Calculated properties

crystal, symmetry, case, functional, remark, result
boron nitride, P63/mmc, "layered hexagonal, tensile strain along [2-1-10], remaining stress components relaxed to zero", r2SCAN+rVV10, -, gap between the layers (at 0% tensile strain) 3.263 Å; gap between the layers (at 1% tensile strain) 3.262 Å; gap between the layers (at 2.5% tensile strain) 3.261 Å; gap between the layers (at 5% tensile strain) 3.250 Å; gap between the layers (at 7.5% tensile strain) 3.265 Å; gap between the layers (at 10% tensile strain) 3.260 Å
"P42/nmc Y:HfO2 (12.5% Y on the cation sublattice, 3.12% compensating V_O on the O sublattice, dopants filling adjacent (010) cation planes in sequence, indexed in the polar-phase cell)", -, "relaxed lattice, Hf28Y4O62 simulation cell", HSE06, "not checked against measurements; the tetragonal cell is distorted, and is tetragonal only on average", mean electronic dielectric constant 4.32
"H_i defect in amorphous Ga-Zn oxide, cation ratio Ga:Zn = 2:1", -, "168-atom supercell, sample 7", HSE06 (relaxed in HSE06) + transition-state theory with r2SCAN prefactors, "a learned potential made the glass; the activation energy is too high, to judge by measurements", log₁₀(D / cm² s⁻¹) in charge state +1 at 100 °C -15.6; log₁₀(D / cm² s⁻¹) in charge state +1 at 200 °C -12.9; log₁₀(D / cm² s⁻¹) in charge state +1 at 300 °C -11.1; log₁₀(D / cm² s⁻¹) in charge state +1 at 400 °C -9.8
"H-saturated Si(100)-2×1 (two H per dimer, one on each Si)", -, "band of the bend of CH bonded to two C and Hf (mixed with the C-C stretch of CH bonded to two C and Hf; the highest in wavenumber of 6 such; one mode per cell) at the reacting site after the step Si-H* + Hf(MeCp)2Me(OMe) → Si-Hf(MeCp)2(OMe)* + CH4, lateral cell size 1.2 nm²", rev-vdW-DF2, the product may have lower forms, band position (harmonic approximation) 1396 cm^-1
4H-SiC(0001) with bilayer-height steps and H termination away from the reaction site, -, "reaction SiH3* + H* → SiH2* + H2(g) (elimination from an adsorbed fragment; the group's H leaves with the other site's H) at an atom of a step's edge and a top atom bonded to it (C-SiH3 and Si-H), 2.62 nm² slab cell", rev-vdW-DF2//r2SCAN+rVV10, not checked against measurements, "overall reaction energy, products separated 1.74 eV; energy change of reaction up to the adsorbed products 1.70 eV; energy of desorption of the gaseous product 0.04 eV"
monoclinic zirconium(IV) oxide, P21/c, "Ge–Nb complex (Ge_Zr–Nb_Zr), charge 0, spin 1/2, about C1 symmetry, nucleus: Zr with 7 O at 2.05 to 2.28 Å, 3.65 Å from the atom with the most spin", HSE06, not checked against measurements; this charge is never the stable one, ⁹¹Zr quadrupole coupling constant CQ -20.1 MHz; η_EFG 0.82
IrAl, Pm-3m, Cd on the Ir site (Cd_Ir), RPBE on r2SCAN geometries, not checked against measurements, dissolution energy of Cd with elemental bulk Cd and Ir as reference states 3.18 eV
O vacancy holding one H in amorphous In-Sn oxide (In:Sn = 1:1), -, -, HSE06, a learned potential made the glass; not checked against measurements, "standard deviation over sites of the lowest single-hop barrier, charge +1, from H on metal to a hydroxyl 0.19 eV"
zircon (ZrSiO4), -, "vacancy–H complex (V_Zr–H_i), defect charge of -1", r2SCAN, such values missed their lab check, Si 2p EB(defective) − EB(pristine) in the initial-state picture for an atom 2.8 Å from the defect centre -0.72 eV; O 1s EB(defective) − EB(pristine) in the initial-state picture for an atom 2.8 Å from the defect centre -1.37 eV; O 1s EB(defective) − EB(pristine) in the initial-state picture for an atom 2.9 Å from the defect centre 2.28 eV; Si 2p EB(defective) − EB(pristine) in the initial-state picture for an atom 3.0 Å from the defect centre 0.02 eV; Si 2p EB(defective) − EB(pristine) in the initial-state picture for an atom 3.3 Å from the defect centre -0.06 eV; O 1s EB(defective) − EB(pristine) in the initial-state picture for an atom 3.5 Å from the defect centre -0.36 eV
interstitial H atom near the interface of In0.5Ga0.5P strained in-plane to GaAs(001), -, "interface 1, 7.1 Å into the GaAs, charge-dependent bonding: 1 As + 1 Ga (q = +1), 1 Ga (q = -1)", HSE06, one site in one model; a metastable level; this method missed its lab check; includes rebonding, configuration coordinate displacement ΔQ for the 0/-1 transition 9.9 amu^½ Å
α-cristobalite SiO2(101) surface with 4.9 single silanol groups/nm², -, "reaction O-Hf(OiPr)3* → O-HfH(OiPr)2* + Me2C=O (β-hydride elimination; following O-H* + Hf(OiPr)4 → O-Hf(OiPr)3* + iPrOH; the grafted Hf is bonded to one O and one OH of the surface), periodic cell with a 1.63 nm² cross section", r2SCAN+rVV10, -, "ΔZPE‡ -0.17 eV; ZPE correction to the reaction energy, to the separated products -0.22 eV"
gaseous Zr(O)H2, -, name: dihydridooxozirconium, binary-encounter-Bethe (BEB) theory on G0W0 levels//ωB97X-D3(BJ), not checked against measurements, maximum total electron-impact ionization cross section 7.77 Å²; electron energy at which the ionization cross section peaks 71 eV
antipolar orthorhombic (Pbca) Hf0.5Zr0.5O2 with Mg on 6.25% of the cation sites and compensating vacancies on 3.12% of the O sites, -, "clamped to the polar phase's (111) plane at 0% biaxial strain, in its own lowest orientation, one quasi-random Hf15Zr15Mg2O62 cell", r2SCAN, not checked against measurements, shortest lattice parameter of the pseudocubic cell 5.028 Å; intermediate pseudocubic lattice constant 5.101 Å; longest pseudocubic lattice constant 5.228 Å
titanium disilicide, Cmcm, "diffusion of interstitial In, a < c < b", r2SCAN, -, m_In at the TS 0 μ_B; defect relaxation volume in the saddle-point configuration 34.7 Å3; minimum In-Ti distance at the transition state 2.59 Å; minimum In-Si distance at the transition state 2.62 Å
β-trisilicon tetranitride, -, "Al–Si complex (Al_Si–Si_N), energetically preferred configuration in each charge state", HSE06, the pair may not be bound; its two charges lie on unlike sites or axes; not checked against measurements, "(0/-2) charge transition level above the VBM at -1.5% hydrostatic volume change 3.649 eV; (0/-2) charge transition level above the VBM at +1.5% hydrostatic volume change 3.751 eV; Fermi level above EV at which the stable charge state changes between 0 and -2, with -2% biaxial strain in the (001) plane 3.225 eV; Fermi level above EV at which the stable charge state changes between 0 and -2, with +2% biaxial strain in the (001) plane 4.163 eV; thermodynamic transition level (0/-2) relative to the valence band maximum, uniaxial stress along [100] giving -1% strain, energetically preferred orientation 3.601 eV; thermodynamic transition level (0/-2) relative to the valence band maximum, uniaxial stress along [100] giving +1% strain, energetically preferred orientation 3.735 eV"
YMg2Cu9, P63/mmc, r2SCAN-relaxed structure, LAK, -, G/A (ballistic) across (0001) 0.767 ×10¹⁵ S/m²; G/A (ballistic) across (10-10) 0.426 ×10¹⁵ S/m²; G/A (ballistic) across (11-20) 0.439 ×10¹⁵ S/m²; G/A (ballistic) across (10-11) 0.465 ×10¹⁵ S/m²
amorphous phase of ZnSnO3, -, "reaction Zn-O + H2O → Zn-OH + H-O of one molecule with one Zn-O bond, averaged over 3 representative bonds", r2SCAN on r2SCAN+rVV10 geometries, "barely checked against measurements; a learned potential made the glass; probably about 0.2 eV too low, to judge by coupled cluster on molecules; the search is unsure in glasses with a metal; a higher saddle may lie on the way; at some sites the energy may include a settling of the glass; at some sites the H passes by way of another atom", TS energy (relative to the isolated molecule and bare glass) 1.56 eV
gas-phase dissociation CoCp(C2Me2)(CO)⁺ → CoCp(CO) + MeC≡CMe⁺, -, C2Me2: 2-butyne, ωB97M-V//ωB97X-D3(BJ), not checked against measurements; the double hybrid and the other functionals disagree, dissociation energy D_0 3.75 eV
hydrogenated amorphous silicon carbonitride (SiCN:H) with 21% H (modelled as Si46N32C26H28), -, "reaction Si-H + HCl → Si-Cl + H2 of one molecule with one Si-H bond, at one 1.49 Å bond picked for a low transition state, with the attacked Si bonded to 1 H and 3 C, and the leaving H to 1 Si, at the transition state", r2SCAN+rVV10, the glass is a bond-switching model, magnitude of the imaginary frequency with all other glass atoms fixed 519 cm^-1; Si–H distance (attacked atom to leaving atom) 1.78 Å; distance from the molecule-derived Cl to the attacked Si site 2.92 Å; distance of the transferred hydrogen atom from the molecule's chlorine atom 1.81 Å; separation between the leaving and transferred hydrogen atoms 0.85 Å
amorphous Ta2O5 with 4.7 OH groups/nm², -, "Cl atom (in Cl3Ta; bonded to Ta; accepting an H bond from O; one of 3 alike) of the adsorbed product of the step O-H* + O-TaCl4* → (O)2TaCl3* + HCl (earlier: TaCl5 binds at O-H and loses Cl as HCl), at a coverage of 0.79/nm²", HSE06 ΔSCF on r2SCAN+rVV10 geometries, "its lab check passed, but had no case like this; one small patch, and a learned potential made the glass; the surface is metastable, as it has a lower form; the product may have lower forms", BE(Cl 2p3/2) relative to E_vac of the surface prior to adsorption (single-line experimental calibration) 202.60 eV
adsorbate-free GaP(110), -, "etch step *PH + HCl(g) → Cl (on 1 Ga) + *PH-H (HCl splitting its H-Cl bond; once the site has reacted with 1 HCl), lateral cell area of 1.25 nm²", HSE06-D3(BJ)//r2SCAN+rVV10, not checked against measurements, reaction barrier with respect to the adsorbed reactant 0.99 eV; TS energy relative to separated reactants 0.15 eV; reverse reaction barrier 0.69 eV
formation of cyclo[C(CH2)CHCHCHCH]* and O* from cyclo[C(CH2O)CHCHCHCH]* on the Ir(100) facet, -, -, RPBE//rev-vdW-DF2, not checked against measurements, "reaction energy relative to isolated adsorbed species, without coadsorbate interactions -0.31 eV"
hexagonal lanthanum sesquioxide, -, "Hf–Zr complex (Hf_La–Zr_La), charge +1, spin 1/2, about Cs symmetry, nucleus: Zr with 5 O at 2.05 to 2.16 Å, part of the defect and with the most spin", DD-PBE0 on HSE06 geometries, this charge is never the stable one; the isotropic part is numerically unsure by about 3 MHz; the isotropic part lacks core polarization, a_iso(⁹¹Zr) -4.33 MHz
Cl diffusion along the coincidence interface of Ir(111) with two sheets of graphene, -, "matched at 13:16 surface cells, rotated by 13.9°, graphene strained by -0.5% and -0.5%", RPBE+D4, the same calculation in r2SCAN missed its lab check; an idealized interface, ΔE_sub of Cl relative to the most stable Cl state there 0.74 eV
scandium trialuminide, Pm-3m, "L1₂, (001) plane, [100] shear direction, other stresses zero", PBEsol, -, shear component of the Cauchy stress at an imposed shear strain of 1.4% 1.13 GPa; shear component of the Cauchy stress at an imposed shear strain of 3.5% 2.75 GPa; shear component of the Cauchy stress at an imposed shear strain of 7% 5.17 GPa; shear component of the Cauchy stress at an imposed shear strain of 10.5% 7.24 GPa; shear component of the Cauchy stress at an imposed shear strain of 14% 8.25 GPa; shear component of the Cauchy stress at an imposed shear strain of 17.5% 8.93 GPa
alpha-gallium mononitride, -, "F–Mg complex (F_N–Mg_Ga), defect charge of -1", r2SCAN, "such values missed their lab check, which had only other elements", Ga 2p EB(defective) − EB(pristine) in the initial-state picture for an atom 3.6 Å from the defect centre -0.26 eV; Ga 2p EB(defective) − EB(pristine) in the initial-state picture for an atom 4.1 Å from the defect centre -0.55 eV; Ga 2p EB(defective) − EB(pristine) in the initial-state picture for an atom 4.2 Å from the defect centre -0.41 eV
amorphous In-Zn-O with In:Zn = 1:3, -, "O atom (bonded to 4 Zn; 2.91 Å from the defect) at interstitial H (charge -1; as a hydroxyl; nearest metals Zn at 2.5 Å, In at 2.5 Å, Zn at 2.6 Å, In at 2.7 Å and Zn at 2.7 Å)", r2SCAN, "not checked against measurements; a learned potential made the glass; it may ionize in a larger cell; metals trap two of the electrons, and in HSE06 such forms are almost never as stable as charge +1; without the cell's charged background, about 0.2 eV higher per unit of positive charge; with the core hole its sign may differ", "initial-state contribution to the O 1s binding energy shift from the average over O atoms in the defect-free film -0.28 eV; ΔEB(O 1s, initial state) with respect to the same site in the defect-free cell -0.03 eV"
amorphous In-Ga oxide (In:Ga = 2:1), -, "Ga atom (bonded to 4 O; 4.00 Å from the defect) at interstitial H (charge -1; as H on metal; nearest metals In at 1.7 Å, In at 2.7 Å, In at 2.9 Å, In at 3.3 Å and In at 3.4 Å)", r2SCAN, "not checked against measurements; a learned potential made the glass; usually not the lowest form at this charge; includes a lasting rearrangement of the glass; without the cell's charged background, about 0.2 eV higher per unit of positive charge; with the core hole its sign may differ", "initial-state contribution to the Ga 1s binding energy shift from the average over Ga atoms in the defect-free film -0.14 eV; ΔEB(Ga 1s, initial state) with respect to the same site in the defect-free cell -0.16 eV"
clean Ge(001)-2×1, -, "band of the bend of GeH bonded to B and two Ge (mixed with the Ge-B stretch of BH2 bonded to two Ge; skeletal bend at GeH bonded to B and two Ge; the lower in wavenumber of 2 such; one mode per cell) at the reacting site after the step BH3(g) → BH2* + H* (at the two atoms of one dimer (bare Ge and bare Ge)), 2.6 nm² cell", PBEsol, "other bonds also changed, which the equation doesn't show; the product may have lower forms", band position (harmonic approximation) 474 cm^-1
amorphous In-Zn-O with In:Zn = 2:1, -, "O atom (neighbours Zn at 2.13 Å (which has 4 O), In at 2.16 Å (6 O), In at 2.16 Å (5 O), In at 2.24 Å (6 O); 1.73 Å from the defect) at an O vacancy (charge +2; the missing O was bonded to 3 In and 1 Zn; nearest metals Zn at 2.0 Å, In at 2.4 Å, In at 2.5 Å, In at 2.6 Å and In at 3.3 Å)", r2SCAN, such values missed their lab check; a learned potential made the glass, electric quadrupole coupling constant C_Q of the O-17 nucleus 2.55 MHz; quadrupolar asymmetry 0.33
the reaction Al(CH3CH(CH2)CH3)(CH3O)* → Al(CH3CH(CH2)CH3)* + CH3O* on Al-terminated D023-ZrAl3(110), -, -, RPBE//rev-vdW-DF2, this method puts whole depositions too far uphill, "reaction energy relative to isolated adsorbed species, without coadsorbate interactions 0.14 eV"
β-gallium sesquioxide, -, "Si–O complex (Si_Ga–O_i), charge -1, at a 4-fold site of Ga, C1 symmetry, local vibrational mode: the 3rd highest of 3", HSE06 at r2SCAN's lattice, "its lab check passed, but had no case like this; the structure may be metastable in r2SCAN; may lie within the host's longitudinal optical band", harmonic wavenumber ν̃ 843 cm^-1